{"compound": "Re2P", "space_group": "Pnma, no. 62", "method": "DFT (r2SCAN)", "density of electronic states at εF [per eV per atom]": 0.42}
{"compound": "Cs3NpCl6", "space_group": "C2/m, no. 12", "method": "r2SCAN+U", "Np local moment [μB]": 3.70}
{"compound": "MnRh6Zn5", "space_group": "Cmmm, no. 65", "method": "DFT (r2SCAN)", "calculated band gap [eV]": 0.00}
{"compound": "Ba2AuAl6Si4", "space_group": "R-3m, no. 166", "method": "DFT (r2SCAN)", "K0 [GPa]": 68}
{"compound": "Y2AgIn2", "space_group": "C2/m, no. 12", "method": "DFT (r2SCAN)", "elastic stiffness constant C44 [GPa]": 40.4, "elastic stiffness constant C55 [GPa]": 34.6, "elastic stiffness constant C66 [GPa]": 37.3, "elastic stiffness constant C15 [GPa]": 2.9, "elastic stiffness constant C25 [GPa]": -0.3, "elastic stiffness constant C35 [GPa]": 5.3}
{"compound": "TiNb2Sn", "space_group": "P4/mmm, no. 123", "method": "DFT (r2SCAN)", "n(Ti 3d) per atom summed over filled states": 2.9, "band center ε_3d − EF of occupied Ti states [eV]": -1.51, "n(Nb 4d) per atom summed over filled states": 4.4, "band center ε_4d − EF of occupied Nb states [eV]": -1.90, "n(Sn 5s) per atom summed over filled states": 1.2, "band center ε_5s − EF of occupied Sn states [eV]": -8.54}
{"compound": "Pd8BAs2", "space_group": "C2/m, no. 12", "method": "DFT (r2SCAN)", "density of electronic states at εF [per eV per atom]": 0.35}
{"compound": "Pd4Pt5", "space_group": "Immm, no. 71", "method": "DFT (r2SCAN)", "ħω_p [eV]": 6.87, "root-mean-square Fermi velocity [×10⁵ m/s]": 3.87, "ρλ [×10⁻¹⁶ Ω m²]": 4.94, "plasma frequency along the direction where it is lowest [eV]": 6.71, "maximum plasma energy ħω_p [eV]": 7.16, "figure of merit ρλ along the optimal transport axis [×10⁻¹⁶ Ω m²]": 4.48}
{"compound": "Tl2PaPuSe4", "space_group": "P2/m", "method": "r2SCAN+rVV10", "Se 4p partial density of states at the Fermi level per eV per Se atom": 0.028}
{"compound": "Ti3CTe3", "space_group": "P21/m", "method": "r2SCAN+rVV10", "n(Ti 3d) per atom summed over filled states": 2.9, "band center ε_3d − EF of occupied Ti states [eV]": -2.38, "n(C 2p) per atom summed over filled states": 3.4, "band center ε_2p − EF of occupied C states [eV]": -3.58, "n(Te 5s) per atom summed over filled states": 1.8, "band center ε_5s − EF of occupied Te states [eV]": -11.42}
{"compound": "ZnPtTaO6", "space_group": "P42nm, no. 102", "method": "DFT (r2SCAN)", "shear elastic modulus [GPa]": 70.9, "modulus of elasticity [GPa]": 191, "Poisson's ratio": 0.34, "density ρ [g/cc]": 8.86, "modulus of hydrostatic compression [GPa]": 201, "Ranganathan–Ostoja-Starzewski anisotropy index": 2.2}
{"compound": "K6YbBr8", "space_group": "Fm-3m, no. 225", "method": "r2SCAN+rVV10", "NN Yb–Br separation [Å]": 2.91, "NN K–Br separation [Å]": 3.25}
{"compound": "DyHCl2", "space_group": "P63/mmc, no. 194", "method": "r2SCAN+rVV10", "n-type DOS effective mass [m_0]": 1.7, "effective density of states for electrons at T = 300 K [cm⁻³]": 5.4e+19, "energy distance from the lowest conduction band to the next [eV]": 0.00, "hole mass [m_0]": 1.6, "hole DOS mass mdh [m_0]": 1.9, "effective density of states at the valence band edge at 300 K [cm⁻³]": 6.5e+19}
{"compound": "ReP4 (rhenium tetraphosphide)", "space_group": "Pbca, no. 61", "method": "DFT (r2SCAN)", "elastic stiffness constant C11 [GPa]": 347, "elastic stiffness constant C12 [GPa]": 68.8, "elastic stiffness constant C13 [GPa]": 52.3, "elastic stiffness constant C22 [GPa]": 301, "elastic stiffness constant C23 [GPa]": 124, "elastic stiffness constant C33 [GPa]": 345}
{"compound": "Na2SiTeO6", "space_group": "R3, no. 146", "method": "DFT (r2SCAN)", "energy above the ground-state hull [meV atom⁻¹]": 24, "crystal binding energy relative to isolated atoms [eV atom⁻¹]": 4.59, "density ρ [g/cc]": 4.35, "DFT+SOC formation energy [eV atom⁻¹]": -1.966}
{"compound": "ScTi4N5", "space_group": "Immm, no. 71", "method": "DFT (r2SCAN)", "average Bader charge of Sc [e]": 1.80, "average Bader charge of Ti [e]": 1.85, "average Bader charge of N [e]": -1.84}